LDA gives the Cd_Al defect (12-fold site) in Mn₂CoAl₃ in P4/mmm, no. 123 (1/12 substitution) (remark: doubtful: it includes the strain energy of another functional's geometry) a substitutional energy of 1.59 eV.
r²SCAN gives Zn substituting for Ga (next to 4 As) in GaAlAsSb in R3m (1 in 8) a substitutional energy of 0.42 eV.
PET-MAD-S 1.6 (machine-learned potential) predicts that As substituting for Sb (site 2 of 2) in In3GaP2Sb2 in P1 (1 in 8) has a substitutional energy of -0.34 eV.
rev-vdW-DF2 gives the Pb_Mo defect in W₄Mo in I4/m, no. 87 (1/5 substitution) (remark: doubtful: it includes the strain energy of another functional's geometry) a substitutional energy of 3.87 eV.
HSE gives the Si_C defect (next to 1 H) in ZnC₄H₂O₄ in C2/c, no. 15 (1/16 substitution) (remark: doubtful: it includes the strain energy of another functional's geometry) a substitutional energy of 1.79 eV.
SG4 gives Ta substituting for Zr (site 1 of 2) in Zr4SnS8 in R-3m (1 in 8) (remark: doubtful: it includes the strain energy of another functional's geometry) a substitutional energy of 2.01 eV.
OFR2 gives Ga substituting for Be (site 2 of 2) in Be2SnSiAs4 in I-4 (1 in 10) (remark: doubtful: it includes the strain energy of another functional's geometry) a substitutional energy of 0.87 eV.
HSE predicts that the Zr_Hf defect (18-fold site) in Hf₂Ni₁₂P₇ in P-6, no. 174 (1/4 substitution) has a substitutional energy of -0.44 eV.
r2SCAN+SOC predicts that the Sr_Y defect in YRu₂CP in C2/c, no. 15 (1/6 substitution) (remark: doubtful: it includes the strain energy of another functional's geometry) has a substitutional energy of 1.57 eV.
PET-OMat-S+D3(BJ) (machine-learned potential) gives the Se_Te defect (site 2 of 4) in CdHg₂Te₃ in Pmm2, no. 25 (1/12 substitution) a substitutional energy of -0.11 eV.
r2SCAN+D3(BJ) gives the Mg_Cu defect in SrCu₄As₂ in P4₂/mnm, no. 136 (1/16 substitution) a substitutional energy of -0.63 eV.
r2SCAN+SOC predicts that the Mg_Zn defect in chalcopyrite ZnGeP₂ (1/8 substitution) has a substitutional energy of -0.26 eV.
LDA gives the Al_Ge defect (site 3 of 3) in SnGe₃SeTe₃ in Cm, no. 8 (1/18 substitution) (remark: doubtful: it includes the strain energy of another functional's geometry) a substitutional energy of -0.23 eV.
r2SCAN+D3(BJ)+SOC gives In substituting for Tl in Tl2Hg3Se4 in C2/c (1 in 8) (remark: doubtful: it includes the strain energy of another functional's geometry) a substitutional energy of 0.14 eV.
r²SCAN gives the H_O defect (site 1 of 5) in NaBaScSi₂O₇ in P2₁/m, no. 11 (1/14 substitution) a substitutional energy of 7.04 eV.
mBEEF predicts that the Pd_Pt defect (site 2 of 2) in La₃IrPt₂ in C2/m, no. 12 (1/12 substitution) (remark: doubtful: it includes the strain energy of another functional's geometry) has a substitutional energy of 0.70 eV.
GGA-PBEsol gives the Ga_Pt defect (4-fold site) in La₂IrPt₃Si₄ in P-4m2, no. 115 (1/12 substitution) a substitutional energy of 1.41 eV.
GGA-PBEsol predicts that the W_Zr defect in ZrS in I4₁md, no. 109 (1/18 substitution) has a substitutional energy of 3.94 eV.
MACE-MPA-0 (machine-learned potential) predicts that the Ge_C defect (site 3 of 3) in Ta₆C₃N in R3, no. 146 (1/12 substitution) has a substitutional energy of 3.76 eV.
MS1 gives Cu substituting for Mn (site 2 of 4) in Nb3WMn8 in P3m1 (1 in 24) (remark: doubtful: it includes the strain energy of another functional's geometry) a substitutional energy of 0.13 eV.
LDA predicts that Hg substituting for Sc (site 2 of 4) in Sr3Sc4O9 in R3 (1 in 8) (remark: doubtful: it includes the strain energy of another functional's geometry) has a substitutional energy of 9.54 eV.
HSE gives the Co_Ni defect in Sc₅Ni₂Sn in Fmmm, no. 69 (1/8 substitution) a substitutional energy of 0.81 eV.
r2SCAN+SOC predicts that the As_Se defect in Nb₂Pt₃S₈Se₂ in P-3m1, no. 164 (1/6 substitution) (remark: doubtful: it includes the strain energy of another functional's geometry) has a substitutional energy of 0.70 eV.
optB88-vdW gives the Ge_Si defect (5-fold site) in SrPdSi₃ in I4mm, no. 107 (1/27 substitution) (remark: doubtful: it includes the strain energy of another functional's geometry) a substitutional energy of 0.00 eV.